Computed values

When HfFeNiSi$_{2}$ [I-4m2] is calculated with DFT (LDA), the DOS within ~0.4 eV of E$_{F}$ is 0.625 states/eV per atom. When Al$_{\mathrm{Ti}}^{0}$ in Ti$_{2}$NbRu$_{6}$Al$_{3}$ [P-3m1] (36-atom cell) is calculated with DFT (PBEsol), the DOS within ~0.4 eV of E$_{F}$ is 0.662 states/eV per atom.